First-principles data

PBEsol against the same mixture relaxed again run on Ca5Te3 (I4/mmm, No. 139), compare: mixture finished: energy in PBEsol above the mixture of its competing phases = 91 meV per atom
PBEsol against the same mixture relaxed again run on Pt3Sn2 (Cmcm, No. 63), compare: mixture finished: energy in PBEsol above the mixture of its competing phases = 40 meV per atom
PBEsol against the same mixture relaxed again run on V36Au12C25 (P31m, No. 157), compare: mixture finished: energy in PBEsol above the mixture of its competing phases = -13 meV per atom
PBEsol against the same mixture relaxed again run on ZnGa2GeAs4 (I-4, No. 82), compare: mixture finished: energy in PBEsol above the mixture of its competing phases = 6 meV per atom
PBEsol against the same mixture relaxed again run on MgZrNi3ZnSb3 (Cm, No. 8), compare: mixture finished: energy in PBEsol above the mixture of its competing phases = 36 meV per atom
PBEsol against the same mixture relaxed again run on HfCo2B2 (I4/mmm, No. 139), compare: mixture finished: energy in PBEsol above the mixture of its competing phases = -104 meV per atom
PBEsol against the same mixture relaxed again run on SrCa3Y2Hf8Cu3Te6 (I4/mmm, No. 139), compare: mixture finished: energy in PBEsol above the mixture of its competing phases = 31 meV per atom
PBEsol against the same mixture run on Lu2InSi2 (P4/mbm, No. 127), compare: mixture finished: energy in PBEsol above the mixture of its competing phases = 31 meV per atom
PBEsol against the same mixture relaxed again run on LaCo3Al3 (P4/nmm), compare: mixture finished: energy in PBEsol above the mixture of its competing phases = 40 meV per atom
PBEsol against the same mixture relaxed again run on ordered CoGe0.5Si0.5 (P21, No. 4), compare: mixture finished: energy in PBEsol above the mixture of its competing phases = 16 meV per atom
PBEsol against the same mixture relaxed again run on Sr2MnGe3(PO4)6 (P-1, No. 2), compare: mixture finished: energy in PBEsol above the mixture of its competing phases = 27 meV per atom
PBEsol against the same mixture relaxed again run on Ca3Ir2 (R-3, No. 148), compare: mixture finished: energy in PBEsol above the mixture of its competing phases = 191 meV per atom
PBEsol against the same mixture relaxed again run on Sr5PtBi3 (P63/mcm, No. 193), compare: mixture finished: energy in PBEsol above the mixture of its competing phases = 48 meV per atom
PBEsol against the same mixture run on Sm3Ru4Ge13 (Pm-3n, No. 223), compare: mixture finished: energy in PBEsol above the mixture of its competing phases = 1 meV per atom
PBEsol against the same mixture relaxed again run on Ni2IrPt2 (R-3m, No. 166), compare: mixture finished: energy in PBEsol above the mixture of its competing phases = 55 meV per atom
PBEsol against the same mixture relaxed again run on W2MoAu2Si5 (Pmmn, No. 59), compare: mixture finished: energy in PBEsol above the mixture of its competing phases = 41 meV per atom
PBEsol against the same mixture relaxed again run on Ta3V4Sn3C5 (R3m, No. 160), compare: mixture finished: energy in PBEsol above the mixture of its competing phases = 72 meV per atom